Simulation summary

1. trigonal lithium niobate, (112̄0)-oriented surface, 10.3 Å thin film: GGA-PBEsol electron affinity 3.86 eV; vs experimental value: LiNbO3 (R3c): electron affinity = 1.5 eV
2. orthorhombic WMoSe₄ (Pmma), free-standing 2D crystal, 1 ML: HSE electron affinity 3.52 eV
3. orthorhombic Cs₃Rb₃Cl₃IBr₂ (Cmm2), (100)-oriented surface, 8.7 Å thin film: r²SCAN electron affinity 0.84 eV
4. rhombohedral In₂NAs (R3m), (112̄0)-oriented surface, 3.9 Å thin film: r²SCAN electron affinity 3.82 eV
5. Sb2Se3 (Pnma), sheet, 1 layer: LDA electron affinity 4.56 eV; vs experimental value: Sb2Se3 (Pnma): electron affinity = 4.15 eV
6. monoclinic Al₄P₃As (Cm), (010)-oriented surface, 5.9 Å thin film: HSE06@PBE electron affinity 4.86 eV
7. monoclinic BiSbS₃ (Cm), free-standing 2D crystal, 1 ML: HSE electron affinity 4.74 eV
8. orthorhombic In₂Ga₂AlAs₅ (Imm2), (100)-oriented surface, 4.1 Å thin film: GGA-PBEsol electron affinity 3.84 eV
9. InS (indium monosulfide), free-standing 2D crystal: GGA-PBEsol electron affinity 4.52 eV
10. rhombohedral Bi₂Te₃ (bismuth telluride) (R3̄m), free-standing 2D crystal, 2-layer: r²SCAN+D4 electron affinity 4.39 eV; vs experimental value: Bi2Te3 (R-3m): electron affinity = 5.2 eV
11. rhombohedral bismuth(III) selenide, free-standing 2D crystal, 2-layer: r²SCAN+D4 electron affinity 5.01 eV
12. monoclinic GeSiN₂O (P2₁), (100)-oriented surface, 19.2 Å thin film: HSEsol electron affinity 3.22 eV
13. Cd₂PCl, slab cut parallel to the (112̄0) plane, ≈9-Å-thick layer, indices in the ordered crystal's lattice basis: GGA-PBE electron affinity 4.36 eV
14. layered hexagonal aluminum nitride (P6₃/mmc), (101̄0)-oriented surface, 11.4 Å thin film: MS2 electron affinity 2.57 eV; vs experimental value: AlN (phase not stated): electron affinity = 1.9 eV (clean surface, approximate)
15. Sr2ZrTiO6 (I4/m), (100) surface, 8.4 Å film: GGA-PBEsol electron affinity 3.13 eV
16. monoclinic AlNbN₂Br₂ (Pm), free-standing 2D crystal, 2-layer: PBE+D3(BJ) electron affinity 4.43 eV
17. CdI2-type hafnium diselenide, free-standing 2D crystal, 2-layer: PBE+D3(BJ) electron affinity 5.03 eV
18. tetragonal LiBeAs (P4/nmm), (100)-oriented surface, 7.5 Å thin film: HSE06@PBE electron affinity 2.51 eV
19. 3C-silicon carbide, (110)-oriented surface, 7.7 Å layer with hydrogen surface passivation: GGA-PBE electron affinity 3.06 eV
20. Bi₃SbTe₆, free-standing 2D crystal: GGA-PBE electron affinity 4.46 eV
21. AlScGaN3 (I4mm), (110) surface, 8.6 Å film: TPSS electron affinity 2.37 eV
22. Zn5SSe2Te2 (R3m), (11-20) surface, 4.1 Å film: GGA-PBEsol electron affinity 3.15 eV
23. hexagonal MgLiP (P6̄2m), (101̄0)-oriented surface, 5.7 Å thin film: GGA-PBEsol electron affinity 3.64 eV
24. rhombohedral AgCu₃O₂ (R3̄m), (0001)-oriented surface, 12.3 Å thin film: GGA-PBE electron affinity 4.46 eV
25. NaMnF4 (P21/c), (001) surface, 8.4 Å film: GGA-PBE electron affinity 4.97 eV
26. rhombohedral NaYbS₂ (R3̄m), (112̄0)-oriented surface, 5.8 Å thin film: GGA-PBEsol (remark: 4f levels left out) electron affinity 2.83 eV
27. Ge2SeTe (Cm), (010) surface, 12.1 Å film: GGA-PBEsol electron affinity 4.20 eV
28. trirutile-type magnesium tantalate, (100)-oriented surface, 7.2 Å thin film: GGA-PBE electron affinity 4.85 eV
29. orthorhombic HInO₂ (Pmn2₁), (100)-oriented surface, 9.8 Å thin film: revPBE+D3(BJ) electron affinity 4.41 eV
30. monoclinic SiGe (C2/c), (001)-oriented surface, 11.1 Å layer with hydrogen surface passivation: GGA-PBE electron affinity 3.68 eV
31. scheelite-type NaO₄I, (001)-oriented surface, 8.8 Å thin film: SCAN electron affinity 5.96 eV
32. W₁₂PS₁₁Se₁₂, free-standing 2D crystal: r²SCAN (remark: doubtful) electron affinity 4.98 eV